According to transition-state theory on optB88-vdW//r2SCAN+rVV10 (no better than guessing on published processes), the initial uptake of bis(cyclopentadienyl)dihydridomolybdenum after the inhibitor bis(dimethylamino)dimethylsilane (100 Pa; a full layer wherever it stays) on bare Mo(110) surface versus an amorphous Si3N4 surface with 4.3 NH2 per nm² and 4.3 NH per nm² (precursor at 10 Pa) (remark: r2SCAN+rVV10 missed its lab check on sticking probabilities; first steps on ideal surfaces, not a film's selectivity; one patch of a glass that a learned potential made; the slab has a lower form; this approach missed its lab check on selectivity; uptake on Mo(110) is rough) has a log10 of the uptake rate ratio of Mo(110) to Si3N4 at 150 °C of 4.5, a log10 of the uptake rate ratio of Mo(110) to Si3N4 at 250 °C of 3.7 and a log10 of the uptake rate ratio of Mo(110) to Si3N4 at 350 °C of 3.3.